According to DFT-HSE06, a sulfur-for-nitrogen substitution paired with a manganese-for-gallium substitution in hexagonal GaN (charge +1, spin 2, about Cs symmetry, nucleus: Ga with 4 N at 1.92 to 1.97 Å, 2.87 Å from the atom with the most spin, mean of 2 alike) has a ⁶⁹Ga quadrupole coupling constant of -11.9 MHz, a quadrupolar asymmetry parameter η_Q of 0.82, an atomic spin population (Voronoi partitioning) of 0.007 electrons, a spin-up minus spin-down s occupation in the atom's PAW sphere of 0.002 electrons, a N_p↑ − N_p↓ in the atom's PAW sphere of 0.002 electrons and a d contribution to the site's PAW-sphere spin magnetisation of 0.002 electrons.
According to r²SCAN on HSE06 geometries, a lithium-for-gallium substitution paired with a lithium-for-gallium substitution in beta-Ga2O3 (charge -1, spin 1/2, on the Ga site with 4 O at a mean 1.84 Å and the Ga site with 4 O at a mean 1.84 Å, about C2 symmetry, nucleus: Ga with 6 O at 1.92 to 2.11 Å, 4.46 Å from the atom with the most spin, mean of 2 alike) has a ⁶⁹Ga quadrupole coupling constant of 13.0 MHz and an atomic spin population (Voronoi partitioning) of 0.000 electrons.